DFT results

compound, space group, functional, result
K3Ce2HfSe6, No. 12, r2SCAN+rVV10, N(EF) with SOC 0.48 per eV per atom
K2NaSnF8, No. 10, r²SCAN, magnetization M 0.08 μB per atom
BaSn2VF8, No. 2, r2SCAN+U, dNN(V–F) 2.08 angstrom; dNN(Sn–F) 2.10 angstrom; dNN(Ba–F) 2.66 angstrom
IrTe5, No. 12, r2SCAN+rVV10, dNN(Ir–Te) 2.66 angstrom; Te–Te nearest-neighbor distance 3.03 angstrom
Sc8GaC4, No. 87, r²SCAN, PDOS(EF) of scandium 3d orbitals per eV per atom of Sc 0.78; PDOS(EF) of gallium 4s orbitals per eV per atom of Ga 0.027; PDOS(EF) of gallium 4p orbitals per eV per atom of Ga 0.23; PDOS(EF) of carbon 2p orbitals per eV per atom of C 0.060
SrCuScTe2S, No. 63, r²SCAN, electron effective mass along a 0.32 m_0; effective electron mass in the b direction 0.65 m_0; c-axis electron effective mass 0.92 m_0
BaMg2RuGa, No. 123, r²SCAN, rigidity modulus 26.4 GPa; Young's modulus E 68.2 GPa; ν 0.29; crystallographic density Dx 4.68 g cm⁻³; incompressibility K 54.5 GPa; AU 2.7
YSc2Zn2, No. 127, r²SCAN, density of electronic states at εF 0.65 per eV per atom
LiAg2MnCl6, No. 1, r2SCAN+U, depth of the opposite-spin VBM below the overall VBM 0.11 eV; spin splitting between the conduction band edges 3.56 eV
Mg2Ag8In, Imm2, r²SCAN, bulk resistivity times mean free path along the axis where the product is largest 12.5 ×10⁻¹⁶ Ω m²
sodium tetrahydroxozincate (Na2Zn(OH)4), No. 14, r²SCAN, rigidity modulus 18.1 GPa; Young's modulus E 46.2 GPa; ν 0.28; crystallographic density Dx 2.85 g cm⁻³; incompressibility K 34.6 GPa; AU 0.46
SrB2O(OH)6·2H2O, No. 2, r2SCAN+rVV10, mean atomic volume 8.2 Å3/atom
BaLa2H8, Immm, r2SCAN shifted to the HSE06 gap, computed absorption onset relative to the band gap 0.60 eV; threshold energy for direct absorption of 10 per micrometer 3.13 eV; direct contribution to the absorption coefficient at 589 nm 0.00 per μm; ideal solar conversion efficiency of a 0.5 micron thick PV cell without phonon-assisted absorption 4.1 %
Ti4InAlC2, P-6m2, r²SCAN, intraband plasma frequency 3.73 eV; RMS Fermi velocity 5.16 ×10⁵ m/s; resistivity–mean free path product (ρλ) 18.5 ×10⁻¹⁶ Ω m²; minimum plasma energy ħω_p 1.79 eV; largest principal value of ωp 4.39 eV; ρ0λ along the best axis 13.4 ×10⁻¹⁶ Ω m²
BaAuAl2Ge, No. 107, r²SCAN, bulk resistivity times mean free path along the axis where the product is largest 77.7 ×10⁻¹⁶ Ω m²
VCr3Al2C2, No. 156, r²SCAN, magnetization M 0.00 μB per atom